Computed values

| crystal | symmetry | case | theory | remark | result |
|---|---|---|---|---|---|
| substitutional platinum impurity on a host site 0.7 Å below the stepped (321) face of molybdenum | - | - | BEEF-vdW on rescaled rev-vdW-DF2 geometries | the same calculation in rev-vdW-DF2 missed its lab check on pure metals | substitutional energy of Pt at the Mo site (μ_Pt and μ_Mo from the pure solids) -0.70 eV; segregation energy relative to the equivalent site 4.0 Å below the surface (negative if this site is favored) -1.04 eV |
| amorphous Si<sub>4</sub>O<sub>5</sub>N<sub>2</sub> network | - | one HCl molecule, at the minimum-energy site of one simulation cell, centre 3.09 Å from the closest atom of the guest-free glass, closest contact H···O = 1.89 Å | rev-vdW-DF2 on r2SCAN+rVV10 geometries | not checked against measurements; a learned potential made the glass; for the intact gas, which may also react with the glass | E<sub>sol</sub> (vs. free gas, < 0 if bound) -0.44 eV |
| Ti-doped tetragonal HfO<sub>2</sub> (P42/nmc) with 12.5% of the cation sites substituted | - | on a (111) polar-phase template at 0% epitaxial strain, in its own energetically favored orientation, one Hf<sub>28</sub>Ti<sub>4</sub>O<sub>64</sub> quasirandom configuration | r2SCAN+rVV10 | the tetragonal cell is distorted, and is tetragonal only on average | average Z*<sub>Born</sub>(Ti) 5.18 e; average Z*<sub>Born</sub>(Hf) 5.26 e; average Z*<sub>Born</sub>(O) -2.63 e |
| amorphous InGaZnO4 of low density (4.75 g/cm³) | - | In atom (bonded to 5 O and 1 H; to 5 O without the defect; 1.92 Å from the defect) at interstitial H (charge -1; as H on metal; nearest metals In at 1.9 Å, In at 1.9 Å, Ga at 3.2 Å, Ga at 3.2 Å and Zn at 3.3 Å) | HSE06 on r2SCAN geometries | such values missed their lab check, which had only other elements; a learned potential made the glass; usually not the lowest form at this charge; includes a lasting rearrangement of the glass | quadrupole coupling constant C_Q of ¹¹⁵In -162 MHz |
| Ta_6 on the (101) face of α-cristobalite SiO<sub>2</sub>, single silanol number 4.9 OH/nm² | - | minimum-energy configuration found, non-reacted with the surface | rev-vdW-DF2 | the same calculation in r2SCAN+rVV10 missed its lab check; may include a change of the surface itself; rests on an intact structure that is metastable against reacting with the surface; the flat form isn't level | excess energy per atom relative to the bulk metal 2.86 eV; average binding energy per atom of the supported cluster, free-atom reference (positive = bound) 5.40 eV; energy cost of dividing into two surface-bound clusters with 3 and 3 atoms 7.21 eV |
| GaF<sub>3</sub>(01-12), fivefold site | - | reaction Ga* + PMe3(g) → Ga(PMe3)* at a top Ga atom (originally bonded to 5 F), A = 2.01 nm² per surface cell | rev-vdW-DF2//r2SCAN+rVV10 | not checked against measurements | reaction energy of the ligand's uptake -2.37 eV |
| A-La<sub>2</sub>O<sub>3</sub> | - | missing oxygen atom (v<sub>O</sub>), O site with La coordination number 6 and average bond distance 2.73 Å, supercell moment 0 μB for charge +2, 1 μB for charge +1, metastable atomic arrangement for charge +2 | DD-r2SCAN | such barriers missed their lab check, and real ones can be far lower | nonradiative electron capture barrier in the Marcus approximation, charge state +2 before capture 0.65 eV |
| HfCl<sub>4</sub> on the bare nickel (100) surface | - | molecularly adsorbed at 1.04 per nm² | vdW-DF2 | the same calculation in r2SCAN+rVV10 missed its lab check | ΔE<sub>ads</sub> (negative means binding) -1.27 eV |
| zinc-blende GaAs | F-43m | hydrogen–vacancy complex (H<sub>i</sub>–v<sub>As</sub>), charge 0, atom: As with 4 Ga at 2.41 to 2.49 Å, 4.0 Å from the defect | r2SCAN | the vacancy's electrons may be shared out unevenly | As Bader charge q (ground state) -0.66 e; defect-induced change in the Bader charge on arsenic 0.01 e |
| dissociative electron ionisation of an isolated CoI(CO)<sub>2</sub> molecule giving neutral Co(CO)<sub>2</sub>, I⁺ and 2 outgoing electrons | - | - | B2GP-PLYP-D3(BJ)//ωB97X-D3(BJ) | not checked against measurements; the double hybrid and the other functionals disagree; includes a large, rough spin-orbit shift; spin-contaminated | thermodynamic threshold (T = 0 K) 12.16 eV |
| amorphous phase of In-Ga-Zn-O with 1:4:1 cation stoichiometry | - | O atom (bonded to 1 In and 2 Ga at 1.84 to 2.07 Å), no defects, quench #1 | HSE06 on r2SCAN geometries | such values missed their lab check; a learned potential made the glass | ¹⁷O quadrupolar coupling constant C_Q 5.14 MHz |
| reaction HfCl<sub>3</sub>(NH<sub>3</sub>)(g) + e⁻ → HfCl<sub>2</sub>(NH<sub>3</sub>)(g) + Cl⁻(g) | - | - | CCSD(T)//ωB97X-D3(BJ) | not checked against measurements | thermodynamic threshold (T = 0 K) 1.80 eV |
| the first intermediate in the aqueous cleavage of the Si-Si bond of Si(OSiH3)(SiH3)(OH)-SiH3 (a cluster model of silicon with oxygen) by OH⁻ | - | 3 further explicit waters, etchant at 1 mol/L, associative path; at this point: adduct | B3LYP-D4/C-PCM | - | Si–Si distance to the leaving group 2.359 Å |
| amorphous phase of In-Ga-Zn-O with 2:1:2 cation stoichiometry | - | O atom (neighbours In at 2.05 Å (which has 4 O), Zn at 2.06 Å (4 O), In at 2.16 Å (5 O), In at 2.38 Å (6 O); 2.68 Å from the defect) at interstitial H (charge 0; as H on metal; nearest metals Zn at 1.7 Å, Ga at 3.0 Å, Zn at 3.4 Å, In at 3.4 Å and In at 3.5 Å) | HSE06 on r2SCAN geometries | a learned potential made the glass; the structure isn't a minimum in HSE06; this form is never the stable one in HSE06 | site-projected s spin magnetisation (PAW sphere) 0.004 electrons; p spin population ρ<sub>p</sub> inside the atom's PAW sphere 0.072 electrons |
| 2H-WS<sub>2</sub> | P6<sub>3</sub>/mmc | interstitial aluminum (Al<sub>i</sub>) | HSE06 | a lower state may be missing; a further charge may be stable; a charge may not be stable; this method missed its lab check | maximum stable charge state, q<sub>max</sub> 3 e |
| gaseous SO | - | name: sulfur monoxide | PBE0-D3(BJ)//ωB97X-D3(BJ) | not checked against measurements | first vertical ionization energy 10.66 eV; AIE 10.53 eV; vertical electron affinity EA_v 0.89 eV; anion vertical electron detachment energy (VEDE) 1.22 eV |
| bare TiN(100) | - | N atom (bonded to H and 2 C, and to Ti of the surface) of intact adsorbed HNMe2, coverage 0.86 per nm² | PBEsol ΔSCF on r2SCAN+rVV10 geometries | not checked against measurements; the hole is probably overscreened in this small cell | core-level N 1s binding-energy shift (relative to N bonded to H and 2 C in gaseous HNMe2, after adding the adsorbate-free surface's work function) -1.02 eV |
| amorphous phase of In-Ga-Zn-O with 4:2:3 cation stoichiometry | - | In atom (bonded to 5 O; 3.83 Å from the defect) at interstitial H (charge +1; as a hydroxyl; nearest metals Zn at 2.5 Å, In at 2.6 Å, In at 2.9 Å, In at 3.1 Å and Ga at 3.2 Å) | r2SCAN | not checked against measurements; a learned potential made the glass; without the cell's charged background, about 0.2 eV higher per unit of positive charge; with the core hole its sign may differ | initial-state In 1s core-level binding energy shift relative to the In average in the defect-free film 0.39 eV; initial-state In 1s core-level binding energy shift relative to the same atom in the defect-free structure 0.08 eV |
| the gas-phase dissociative electron attachment e⁻ + CrBr → Cr + Br⁻ | - | - | PBE0-D3(BJ)//ωB97X-D3(BJ) | not checked against measurements | thermodynamic threshold (T = 0 K) -0.05 eV |
| bixbyite In<sub>2</sub>O<sub>3</sub> | - | boron replacing indium (B<sub>In</sub>), B displaced from the C2 In site (B_i–V_In-like), q = 0, 1×10²⁰ defects/cm³ | r2SCAN + T-matrix and Boltzmann transport | this method missed its lab check | phonon thermal conductivity at 300 K with the defect's mass mismatch but unchanged force constants 12.8 W m-1 K-1; lattice thermal conductivity at 300 K with defect scattering from force-constant changes only 8.73 W m-1 K-1 |
| Ta/1H-TaS<sub>2</sub> monolayer with one upper-face S monovacancy (one Ta atom, no substrate) | - | as-landed position, atom supplied from below | rev-vdW-DF2 | the same calculation in r2SCAN+rVV10 missed its lab check | height relative to the layer mid-plane (negative below) -2.20 Å |
| clean Si(001)-2×1 | - | reaction Ge2H6(g) → Ge2H5* + H* (dissociative adsorption) at the two atoms of one dimer (bare Ge and bare Ge), 2.36 nm² cell | RPBE//r2SCAN+rVV10 | r2SCAN+rVV10 missed its lab check on barriers; a barrierless path may exist | E<sub>a</sub> (relative to the adsorbed state) 0.60 eV; energy of the transition state above the separated reactants 0.67 eV; E<sub>a</sub>,rev 1.75 eV; energetic span of the reaction path (largest rise from any state to a later one) 0.67 eV |
| ferroelectric orthorhombic HfO<sub>2</sub> | - | yttrium replacing hafnium (Y<sub>Hf</sub>), ground-state configuration in each charge state | r2SCAN | not checked against measurements | relaxation volume ΔV<sub>rel</sub> of the -1 charge state, Fermi energy at the valence band edge 7.4 Å³; relaxation volume (charge state -1, electron reservoir at the CBM) 5.6 Å³; slope of defect formation energy vs. (001) biaxial tensile strain, charge state -1, Fermi level at VBM -133 meV/%; first derivative of the defect formation energy with respect to tensile strain, [100] uniaxial stress, q = -1, Fermi level pinned at the top of the valence band -18 meV/% |
| hydroxylated anatase TiO<sub>2</sub>(001), with 4.7 terminal OH per nm², after replacing 4.7 OH per nm² by Cl | - | reaction OH(surface) + HCl(g) → Cl(surface) + H2O(g), A = 1.28 nm² per surface cell | r2SCAN+rVV10 | not checked against measurements | mean energy of reaction for building up this coverage from zero 0.00 eV; avg. reaction energy, initial coverage 3.1 nm⁻², final coverage as stated 0.09 eV |
| Ru ad-cluster of 3 atoms on Pt(111) | - | minimum-energy configuration found, non-reacted with the surface | r2SCAN+rVV10 | this method missed its lab check; the program warned about an electronic state; its magnetic state differs between methods | excess energy per atom relative to the bulk metal 1.51 eV; average binding energy per atom of the supported cluster, free-atom reference (positive = bound) 5.16 eV |
| (C5H5)Al(CH<sub>3</sub>CH(CH<sub>2</sub>)CH<sub>3</sub>)(a) → Al(CH<sub>3</sub>CH(CH<sub>2</sub>)CH<sub>3</sub>)(a) + C5H5(a) over Al/Sc-terminated Al<sub>3</sub>Sc(111) | - | - | harmonic transition-state theory on r2SCAN+rVV10//rev-vdW-DF2 | the same calculation in rev-vdW-DF2 missed its lab check on barriers | log10 of the forward rate coefficient in s⁻¹ at 200 °C 11.1; log10 of the forward rate coefficient in s⁻¹ at 300 °C 11.4; log10 of the forward rate coefficient in s⁻¹ at 400 °C 11.5; lg(k<sub>rev</sub>/s⁻¹) at 300 °C, site-normalised, unit coverages 2.8 |
| Ge-I | - | gold diffusing interstitially, path: the lowest for long-range travel, charge +1 | HSE06 | an unconfirmed saddle | diffusion energy barrier 0.18 eV |
| S at the metal/ceramic-type coincidence boundary joining Rh(111) to the Si-terminated (111) face of 3C-SiC | - | ground-state interstitial site, one solute per 0.75 nm² of interface, 4:3 surface-cell match, rotation angle 30°, SiC under 0.7% and 0.7% in-plane strain | r2SCAN | not checked against measurements; an idealized interface, with no sites tried inside the SiC | segregation energy relative to a substitutional site in bulk Rh (negative = favorable segregation) -0.08 eV |
| reaction SiN(CH3)2* → N(CH3)2* + Si* on Si-terminated tetragonal WSi2(112) | - | - | harmonic transition-state theory on RPBE//rev-vdW-DF2 | no saddle, as the path falls straight to the products | lg(k<sub>rev</sub>/s⁻¹) at 300 °C, site-normalised, unit coverages 6.0 |
| aqueous [RuF(OH)(H2O)4]⁺ | - | octahedral, doublet | B3LYP-D4/C-PCM with no outer waters | - | bond distance d(O–H) for the H with the most positive atomic charge 0.973 Å; vibrational zero-point energy 309.1 kJ mol⁻¹; co-ordination number of the ruthenium centre 6 |
| interstitial Cl in a non-crystalline In-Ga-Zn mixed oxide (In:Ga:Zn = 1:2:1 by moles of metal) | - | relative to ½Cl<sub>2</sub> with E<sub>F</sub> at the conduction band minimum, for a site whose q = -1 configuration is chloride, Cl bridging Zn at 2.30 Å and In at 2.94 Å | DD-PBE0 | a learned potential made the glass; not checked against measurements; one site in one model | defect formation energy, q = -1 -0.47 eV |
| quartz-type GeO<sub>2</sub> | - | interstitial zinc (Zn<sub>i</sub>) | r2SCAN | - | Zn–O nearest-neighbour bond length for charge +2 1.97 Å; Zn–O nearest-neighbour bond length for charge 0 1.83 Å |